First-principles data

HSEsol predicts that MoV7Sr16O32 [C2/m] has a density of 5.44 g/cm³ and an energy above competing phases of 4 meV/atom.
r2SCAN meta-GGA predicts that YNa5O4 [Immm] has a density of 3.12 g/cm³, an energy above competing phases of 56 meV/atom and a cohesive energy of 4.07 eV/atom.
r2SCAN meta-GGA predicts that CuGd2 [I4/mmm] has a density of 8.38 g/cm³, an energy above competing phases of 11 meV/atom, a cohesive energy of 4.09 eV/atom and a states at Fermi level of 0.66 per eV per atom.
r²SCAN+rVV10 gives SnGa4Sb2Te [I-4] a density of 5.49 g/cm³, an energy above competing phases of 26 meV/atom and a cohesive energy of 3.12 eV/atom.